r2SCAN+rVV10 predicts that K₃GeSe₃ [No. 12] has a per-atom electron population of the occupied K(3p) states of 6.0, a normalized first moment of the occupied K 3p projected density of states about the VBM of -13.42 eV, a per-atom electron population of the occupied Ge(4s) states of 1.3, a normalized first moment of the occupied Ge 4s projected density of states about the VBM of -8.73 eV, a per-atom electron population of the occupied Ge(4p) states of 2.4 and a per-atom electron population of the occupied Se(4p) states of 4.9.
r2SCAN+rVV10 predicts that La₃SbAs [No. 62] has a per-atom electron population of the occupied Sb(5p) states of 3.7, a centroid of the occupied Sb 5p PDOS (E_F = 0) of -2.59 eV, a per-atom electron population of the occupied As(4s) states of 1.5, a centroid of the occupied As 4s PDOS (E_F = 0) of -10.64 eV, a per-atom electron population of the occupied As(4p) states of 3.7 and a centroid of the occupied As 4p PDOS (E_F = 0) of -2.78 eV.